Calculated properties

Calculations on tin at the palladium position (Sn(Pd)) in B2 PdIn (1 out of 16) with DFT (r2SCAN) yield a cell parameter a of 3.296 Å, a doped-site bond distance d_avg, averaged over the 8 nearest neighbours of 2.993 Å and a lattice volume change on a per-atom basis of 2.663 %.
Calculations on WPt2Ni2 in C2/m with DFT (r2SCAN) yield a cell parameter a of 8.320 Å, a b of 3.726 Å, a cell parameter along the c axis of 5.990 Å, a mass density of 17.14 g/cm³, a mean nearest-neighbour distance of 2.591 Å and a conventional-cell β of 133.8 degrees.
With DFT (r2SCAN), we obtain for In4Ga3As3Sb4 in P1 a cell parameter a of 4.372 Å, a b of 9.789 Å and a cell parameter along the c axis of 10.69 Å.
Calculations on NaInSe2 in R-3m with DFT (r2SCAN) yield a cell parameter a of 3.996 Å and a cell parameter along the c axis of 20.85 Å. In experiments on it, a = 3.972, c = 20.89 Å (CsCl2I type).
With DFT (r2SCAN), we obtain for Ba2AgCuTe2F2 in P-4m2 a cell parameter a of 4.501 Å and a cell parameter along the c axis of 9.521 Å.
With DFT (r2SCAN), we obtain for phosphorus at the sulfur position (P(S)) in Ag3VSSe3 in R3m (1 out of 4) a cell parameter a of 8.502 Å, a cell parameter along the c axis of 10.86 Å, a doped-site bond distance d_avg, averaged over the 4 nearest neighbours of 2.366 Å and a lattice volume change on a per-atom basis of -0.338 %.
Calculations on silver at the magnesium position (Ag(Mg)) (site 1 of 2) in Mg3HfAu4 in P4/mmm (1 out of 12) with DFT (r2SCAN) yield a cell parameter a of 3.233 Å, a cell parameter along the c axis of 13.75 Å, a doped-site bond distance d_avg, averaged over the 8 nearest neighbours of 2.867 Å and a lattice volume change on a per-atom basis of -0.106 %.
Calculations on Mg4CuO5 in I4/mmm with DFT (r2SCAN) yield a cell parameter a of 2.984 Å, a cell parameter along the c axis of 20.88 Å, a mass density of 4.301 g/cm³, a mean nearest-neighbour distance of 2.078 Å and a shortest nearest-neighbor distance of 2.050 Å.